Rb2S4ScY, (11-20) film, film thickness ~8 Å | PBEsol | electron affinity (EA) 2.3 eV
C2Ta3Zn (space group P6_3/mmc, No. 194) | r²SCAN | density of states N(E) averaged over approximately E_F ± 0.4 eV 0.366 states/eV per atom
HfO6Pt2 (space group P-31m, No. 162), (11-20) surface plane, 10.4 Å thick film | vdW-DF3-opt2 | ionization potential 6.5 eV
AuCo2Sn (space group Pmmm, No. 47), In incorporated on the Au sublattice (In_Au), 25% In doping, +1% biaxial strain in the (100) plane ({110} in the parent tetragonal cell) | PBEsol+DMFT | largest persistent d-electron local moment in the paramagnet 0.440 Bohr magnetons | maximum instantaneous local moment of a d shell 1.449 Bohr magnetons